Crystal  Space group  Method  Volume [Å³/atom]
RbCsTeF6  P3, no. 143  SevenNet-l3i5 (machine-learned potential)  20.1
AlIn3P4 (aluminum indium phosphide)  Pm-3m, no. 221  HSE06  19.6